With DFT-r2SCAN, we obtain for RbSrRuO₃ in C2/m, No. 12 a closest Ru–O contact distance of 1.93 Å, a closest Sr–O contact distance of 2.49 Å and a closest Rb–O contact distance of 2.84 Å.
With DFT-r2SCAN, we obtain for Au4InBiSb2 in I4/mmm a bare Drude plasma energy of 7.98 eV, a smallest principal Drude plasma energy ħω_p of 7.48 eV, a lowest plasmon energy of 9.76 eV, a plasmonic FOM (−Re ε/Im ε) at 633 nm of 1.2, a total solar absorptance of an opaque surface of 16 % and a T_vis of a 10 nm film of 15 %.
With DFT-r2SCAN, we obtain for NbMnSn₄ in P6₂22, No. 180 a net magnetization of 0.57 μB per atom.
Calculations on CaScBi in I4/mmm with r2SCAN+rVV10 yield a density of states at the Fermi level of 0.46 per eV per atom.